Simulation summary

At the DFT-PBEsol level, Mg₄Te₃S (Cm) shows a hole mass (harmonic mean over directions) of 0.495 m_e, a shear modulus (Hill average) of 12.05 GPa, a Young's modulus (Hill average) of 32.78 GPa, a highest zone-centre vibration of the computed cell of 308.8 cm⁻¹, an energy of mixing from MgTe and MgS in the P63mc structure of 35.69 meV/atom and a Poisson's ratio (Hill average) of 0.360.
According to DFT (LDA), a substitutional Cr impurity at the Si site (Cr(Si)) (site 2 of 3) in HP2-SiS₂ (site fraction 1/12) has a theoretical gap between filled and empty levels of 0.366 eV.
According to HISS, a substitutional C impurity at the N site (C(N)) (next to 1 Al) in In₃AlN₃P (P3m1) (site fraction 1/12) has a density of states within about 0.4 eV of the Fermi level of 0.050 states/eV per atom.
According to PET-OMAD-S (machine-learned potential), RbSnInCl₆ (P312) has a bulk modulus of 13 GPa.
At the HISS+SOC level, the (100) LaAu₂GaSn surface (P4/nmm) (6.8 Å thick film) shows a work function of 4.05 eV.
At the PET-MAD-S 1.6 (machine-learned potential) level, a substitutional Cu impurity at the Au site (Cu(Au)) in SrMgAu₂Ge₂ (C2/m) (site fraction 1/8) shows a substitution energy of 0.50 eV.
According to optB88-vdW, a neutral Se vacancy (site 2 of 2) in TiPt2S2Se4 (P-3m1) (36-atom cell, from the pure elements) (remark: doubtful: it includes the strain energy of another functional's geometry) has a defect formation energy of 1.51 eV.
At the DFT-HSE06 level, a substitutional Ge impurity at the O site (Ge(O)) in geikielite (MgTiO₃) (site fraction 1/24) shows a theoretical widest gap near the Fermi level of 2.849 eV and a theoretical gap between filled and empty levels of 1.772 eV. In experiments on undoped MgTiO3 (geikielite, R-3), the band gap is 3.7 eV.
At the r2SCAN+SOC level, the (100) Rh₂PtIn surface (I4/mmm) (6.0 Å thick film) shows a work function of 4.88 eV.
At the DFT-HSE06 level, a substitutional Au impurity at the Al site (Au(Al)) in B2 CoAl (site fraction 1/16) shows a density of states within about 0.4 eV of the Fermi level of 0.159 states/eV per atom.
At the DFT-r2SCAN level, the neutral F vacancy (V(F)) (next to 1 Mn) in LaMnF₅ (C2/c) (28-atom supercell, referenced to the pure elements) (remark: not the ground state) shows a defect formation energy of 6.35 eV.
According to SevenNet-l3i5 (machine-learned potential), the (110) Sc₅FeZn₄ surface (P4/mmm) (6.8 Å thick film) has a surface energy of 0.93 J/m².